DFT results

* Al2KRbSi2 in P4mm, no. 99: r2SCAN rigidity modulus 16.6 GPa, Young's modulus of elasticity 39.6 GPa, negative ratio of transverse to axial strain 0.19, density 2.48 g/cc, bulk modulus of elasticity 16.9 GPa, A^U 2.3
* Bi2NbZr6 in P-62m, no. 189: r2SCAN rigidity modulus 28.1 GPa, Young's modulus of elasticity 77.0 GPa, negative ratio of transverse to axial strain 0.37, density 8.41 g/cc, bulk modulus of elasticity 100 GPa, A^U 5.0
* Ca2OSnSr in P4/mmm, no. 123: r2SCAN rigidity modulus 46.1 GPa, Young's modulus of elasticity 109 GPa, negative ratio of transverse to axial strain 0.18, density 4.18 g/cc, bulk modulus of elasticity 56.0 GPa, A^U 0.18
* Al2CoHf6 in P-62m, no. 189: r2SCAN rigidity modulus 70.0 GPa, Young's modulus of elasticity 177 GPa, negative ratio of transverse to axial strain 0.26, density 11.3 g/cc, bulk modulus of elasticity 124 GPa, A^U 0.05
* Ir2NbNi4Ta in Amm2, no. 38: r2SCAN rigidity modulus 114 GPa, Young's modulus of elasticity 300 GPa, negative ratio of transverse to axial strain 0.31, density 14.1 g/cc, bulk modulus of elasticity 270 GPa, A^U 0.24
* AlCaZn3 in I4mm, no. 107: r2SCAN rigidity modulus 26.5 GPa, Young's modulus of elasticity 69.5 GPa, negative ratio of transverse to axial strain 0.31, density 4.59 g/cc, bulk modulus of elasticity 61.6 GPa, A^U 0.30
* LBO (LBO): r2SCAN rigidity modulus 49.3 GPa, Young's modulus of elasticity 125 GPa, negative ratio of transverse to axial strain 0.26, density 2.48 g/cc, bulk modulus of elasticity 86.5 GPa, A^U 1.8 [experiment: density = 2.47 g/cm³ (298 K)]
* BO3SbSr3 in P63/mmc, no. 194: r2SCAN rigidity modulus 38.6 GPa, Young's modulus of elasticity 94.6 GPa, negative ratio of transverse to axial strain 0.23, density 4.35 g/cc, bulk modulus of elasticity 56.1 GPa, A^U 0.20